Computed values

formula  symmetry  method  result  measured
orthorhombic GeSbSe  Cmm2  r2SCAN+rVV10  crystallographic density D_x 5.17 g cm⁻³; energy relative to competing phases 60 meV per atom; atomisation energy per atom 3.29 eV/atom  -
monoclinic zirconium triselenide  P21/m  r2SCAN+rVV10  crystallographic density D_x 5.66 g cm⁻³; energy relative to competing phases -62 meV per atom; atomisation energy per atom 4.76 eV/atom  -
trigonal K2LiCoH6  P-3m1  r2SCAN+rVV10  crystallographic density D_x 2.02 g cm⁻³; energy relative to competing phases -45 meV per atom; atomisation energy per atom 2.63 eV/atom  -
BiMn2O5  Pbam  r2SCAN+U  crystallographic density D_x 7.08 g cm⁻³; energy relative to competing phases -49 meV per atom  density = 7.133 g/cm³ (pycnometry)